Simulation summary

PET-OMat-S (machine-learned potential) gives Ti2FeCoSb2 (I-42d, #122) a K0 of 125 GPa.

HISS predicts that Ta5Nb2Ni6 (R-3m, #166) has a computed bandgap of 0.00 eV.

LDA gives zinc silicate-V (remark: doubtful: it includes the strain energy of another functional's geometry) a ΔHf of -2.29 eV atom⁻¹. As measured, Zn2SiO4 (willemite, R-3) has a formation enthalpy of -1636.5 kJ/mol (298 K).

r2SCAN predicts that ordered Sn0.25Si0.25Ge0.5 (Pmm2, #25) has a unit-cell edge length a of 4.121 Å, a unit-cell parameter b of 8.261 Å and a c of 11.68 Å.

HISS predicts that the Ba2TiS3Se(010) surface (Immm, #71) (slab thickness = 12.2 Å) has an IP of 5.14 eV.

HSE06 gives the (110) surface of Sr2AuBi (Fm-3m) (5.6 Å film) a surface energy per unit area of 0.49 J/m2.

HISS predicts that the (100) surface of Ag3PTe4 (Pmn21) (8.7 Å film) has an electron affinity (EA) of 3.19 eV.

PBEsol predicts that Hf10Ga6C (P-31m, #162) has a ΔHf of -0.59 eV atom⁻¹.

PBEsol predicts that the point defect V_Zn^0 (site 3 of 3) in ScAu4Zn3 (P4/mmm, #123) (periodic cell with 32 atoms) has a D(E) averaged from about 0.4 eV below to about 0.4 eV above EF of 0.375 states/eV per atom.

BLYP predicts that the PbClBr(110) surface (Pnma, #62) (slab thickness = 5.9 Å) has an IP of 6.47 eV.

PBEsol+DMFT gives FeCoPt2Ni3 (P2/m, #10) a max. long-lived d moment (PM state) of 2.601 μ_B and a maximum equal-time d-shell moment of 2.816 μ_B.

r2SCAN predicts that RbK4F5 (C2/m) has a ΔHf of -2.91 eV atom⁻¹.

PET-OMAD-S (machine-learned potential) predicts that In3Al2As4Sb (Imm2) has a Debye temperature derived from elastic moduli of 251.0 K.

PBEsol gives Ge substituting for Al (site 3 of 4) in In3Al4P6As (Cm) (1 in 12) (remark: doubtful) an energy of substitution of 1.72 eV.

r2SCAN predicts that the In3Al2N2P3(010) surface (Imm2, #44) (slab thickness = 5.8 Å) has a surface energy per unit area of 1.09 J/m2.

HSE06 gives the (10-10) surface of TlCoCl3 (P63/mmc) (11.7 Å film) (remark: doubtful: the cells may be in different spin or electronic states, so their differences needn't come from the stated change) a computed bandgap of 3.87 eV.

r2SCAN gives the Sc3RuRh2Ga3(10-10) surface (P-62m, #189) (slab thickness = 12.6 Å) a D(E) averaged from about 0.2 eV below to about 0.2 eV above EF of 0.583 states/eV per atom.

PBEsol predicts that Ag2ZnIn (I4/mmm) has an atomic volume of 17.3 Å^3/atom.

r2SCAN predicts that the (010) surface of Zr2PtGe (P21/m) (3.9 Å film) has a nearest-neighbor distance averaged over all atoms of 2.638 Å, a distance between the top and bottom atomic planes of the slab of 2.404 Å and a shortest interatomic distance of 2.595 Å.

PET-OMat-S (machine-learned potential) predicts that the point defect Zn_Al in Mg4AlSn (P4/mmm, #123) (1 out of 4) has an energy of substitution of -0.21 eV.

r2SCAN+SOC gives a neutral Te vacancy (next to 6 Te) in SbTe5 (P2/m) (48-atom cell, Sb-rich) (remark: doubtful: it includes the strain energy of another functional's geometry) an energy of formation of 0.59 eV.

SevenNet-0 (machine-learned potential) gives Ga2AlBAs4 (R3m, #160) a GH of 28.90 GPa, a VRH Young's modulus of 75.66 GPa, a single-crystal elastic constant C11 of 104.2 GPa, a single-crystal elastic constant C12 of 46.37 GPa, a single-crystal elastic constant C13 of 40.72 GPa and a single-crystal elastic constant C33 of 132.4 GPa.

SOGGA predicts that the point defect Pb_Y (site 1 of 2) in cubic yttrium oxide (1 out of 16) (remark: doubtful: it includes the strain energy of another functional's geometry) has an energy of substitution of 7.21 eV.

LDA predicts that the (010) surface of Sn2Ge3SeTe4 (Imm2) (12.0 Å film) (remark: doubtful: it includes the strain energy of another functional's geometry) has a surface energy per unit area of 0.29 J/m2.

r2SCAN+D3(BJ)-ATM predicts that VPd9Sn2 (P4/mmm) has a D(E) averaged from about 0.4 eV below to about 0.4 eV above EF of 0.469 states/eV per atom, a spin polarization near the Fermi level of 35.50 % and a maximum spin magnetic moment on a single atom of 1.613 μ_B.

HISS gives the HgSbTeI(010) surface (Cm, #8) (slab thickness = 4.2 Å) a computed lowest direct bandgap of 2.655 eV.

HSE06 predicts that Fr2NiF6 (Fm-3m) has a computed largest energy gap near the Fermi level of 4.122 eV and a computed energy of the lowest unoccupied state relative to the highest occupied state of 4.122 eV.

HSE06 gives a film with its surfaces parallel to the (100) planes of KNa2VO4 (ca. 14 Å thick, in the ordered crystal's own setting, outermost O sites occupied by Se) a computed bandgap of 2.64 eV.

r2SCAN+rVV10 gives a neutral Zr vacancy in FeZrF6 (Fm-3m) (32-atom cell) (remark: doubtful: the smearing may have much effect on the result) a total spin magnetic moment of the cell of 19.42 μ_B and a maximum spin magnetic moment on a single atom of 4.080 μ_B.

r2SCAN predicts that the point defect C_i^0 in Nb14WPt (Cmmm, #65) (periodic cell with 32 atoms) has a largest displacement magnitude among host-lattice atoms of 0.374 Å.

PET-OMAD-S (machine-learned potential) predicts that the point defect V_Si^0 (site 2 of 13) in Ge2Si13C (Cm, #8) (32 atoms per supercell, pure elements as reference) has an energy of formation of 2.14 eV.

r2SCAN0 gives ordered Cs2.5K0.5Bi (P-6m2, #187) a computed largest energy gap near the Fermi level of 0.979 eV and a computed energy of the lowest unoccupied state relative to the highest occupied state of 0.979 eV.